Compound, Space group, Case, Method, Remark, Result
HfNb2N, P4/nmm, +2% biaxial strain in the (001) plane, r²SCAN+SOC, "doubtful: the average over energy may be far from the value at the Fermi level itself, and can even change the other way", electronic density of states near the Fermi level (within about 0.2 eV) 0.646 states/eV per atom
MgAlIn2, "I-4m2, #119", -1.5% biaxial strain in the (001) plane, DFT (PBEsol), -, electronic density of states near the Fermi level (within about 0.2 eV) 0.408 states/eV per atom; mean magnitude of the group velocity on the Fermi surface 12.77 10⁵ m/s; direction-averaged in-plane stress σip (positive for tension) -1.104 GPa
Heusler NbRu2Al, -, +1.5% uniaxial strain along [111], optB88-vdW, -, electronic density of states near the Fermi level (within about 0.2 eV) 0.075 states/eV per atom; energy difference ΔE with respect to the unstrained lattice 2.676 meV atom⁻¹; axial stress under uniaxial loading (tensile positive) 3.814 GPa
VIr2Rh, "P4/mmm, #123", -2% biaxial strain in the (110) plane, optB88-vdW, -, electronic density of states near the Fermi level (within about 0.2 eV) 0.554 states/eV per atom; mean magnitude of the group velocity on the Fermi surface 4.939 10⁵ m/s; energy difference ΔE with respect to the unstrained lattice 24.06 meV atom⁻¹; direction-averaged in-plane stress σip (positive for tension) -14.24 GPa
WRh2Al, "P4/mmm, #123", -, DFT (PBEsol), "doubtful: the average over energy may be far from the value at the Fermi level itself, and can even change the other way", electronic density of states near the Fermi level (within about 0.2 eV) 0.305 states/eV per atom; mean magnitude of the group velocity on the Fermi surface 6.076 10⁵ m/s
NbSiAs, "P4/nmm, #129", -3% biaxial strain in the (110) plane, DFT (PBEsol), -, electronic density of states near the Fermi level (within about 0.2 eV) 0.186 states/eV per atom; ħω_p (directional average) 2.453 eV; energy difference ΔE with respect to the unstrained lattice 40.28 meV atom⁻¹; direction-averaged in-plane stress σip (positive for tension) -14.49 GPa
tantalum monoxide, "R-3m, #166", -, SCAN, -, electronic density of states near the Fermi level (within about 0.2 eV) 0.399 states/eV per atom; mean magnitude of the group velocity on the Fermi surface 8.225 10⁵ m/s
Ni3SnN, "Pm-3m, #221", +1.5% biaxial strain in the (111) plane, BLYP, -, electronic density of states near the Fermi level (within about 0.2 eV) 0.888 states/eV per atom; energy difference ΔE with respect to the unstrained lattice 1.945 meV atom⁻¹; direction-averaged in-plane stress σip (positive for tension) 1.743 GPa
Ag4SnSb, P4/mmm, -, r2SCAN meta-GGA, -, electronic density of states near the Fermi level (within about 0.2 eV) 0.347 states/eV per atom
TaRu5, P-62m, -, MS0, -, electronic density of states near the Fermi level (within about 0.2 eV) 1.002 states/eV per atom
MoNi5, "P-62m, #189", -, HISS, -, electronic density of states near the Fermi level (within about 0.2 eV) 0.533 states/eV per atom
Ba2Co2RhAuB4, "C222, #21", -, vdW-DF3-opt2, -, electronic density of states near the Fermi level (within about 0.2 eV) 0.430 states/eV per atom
Ti2Se, P63/mmc, -3.6% biaxial strain in the (0001) plane, rev-vdW-DF2, -, electronic density of states near the Fermi level (within about 0.2 eV) 0.525 states/eV per atom; energy difference ΔE with respect to the unstrained lattice 30.13 meV atom⁻¹; direction-averaged in-plane stress σip (positive for tension) -8.138 GPa
Ca2Zn2SiAs, "P-6m2, #187", -, HSE06 hybrid DFT, -, electronic density of states near the Fermi level (within about 0.2 eV) 0.447 states/eV per atom
Ca2NiPt3, R-3m, -, HSE06 hybrid DFT, -, electronic density of states near the Fermi level (within about 0.2 eV) 0.620 states/eV per atom; Voigt–Reuss–Hill shear modulus 56.82 GPa; isotropic Young's modulus in the Voigt–Reuss–Hill (VRH) scheme 148.8 GPa; c11 229.8 GPa; c12 103.0 GPa; c13 76.96 GPa
Ti6InSi, "P-6m2, #187", -, DFT (PBEsol), -, electronic density of states near the Fermi level (within about 0.2 eV) 0.840 states/eV per atom
ScNbGa, P4/nmm, -, r²SCAN+D3(BJ), -, electronic density of states near the Fermi level (within about 0.2 eV) 0.463 states/eV per atom
SbO2At, Cmcm, "+2% biaxial strain in the (001) plane, other dimensions held", r²SCAN+D3(BJ), doubtful, electronic density of states near the Fermi level (within about 0.2 eV) 0.373 states/eV per atom
Zr5Mo, "C2/m, #12", +2.4% biaxial strain in the (001) plane, r2SCAN meta-GGA, -, electronic density of states near the Fermi level (within about 0.2 eV) 1.281 states/eV per atom; energy difference ΔE with respect to the unstrained lattice 12.93 meV atom⁻¹; direction-averaged in-plane stress σip (positive for tension) 3.727 GPa
C40 vanadium disilicide, -, -, optPBE-vdW, -, electronic density of states near the Fermi level (within about 0.2 eV) 0.587 states/eV per atom
divanadium hydride, "C222, #21", on the lattice of Ta2H, SCAN, -, electronic density of states near the Fermi level (within about 0.2 eV) 0.861 states/eV per atom; mean magnitude of the group velocity on the Fermi surface 2.536 10⁵ m/s
Hf3TiCN3, "P4mm, #99", -, DFT-LDA, -, electronic density of states near the Fermi level (within about 0.2 eV) 0.322 states/eV per atom
Ca2Pd2In, Immm, -, SCAN+rVV10, -, electronic density of states near the Fermi level (within about 0.2 eV) 0.530 states/eV per atom
Sc3ZnN, "P63/m, #176", -, HSE06 hybrid DFT, -, electronic density of states near the Fermi level (within about 0.2 eV) 0.171 states/eV per atom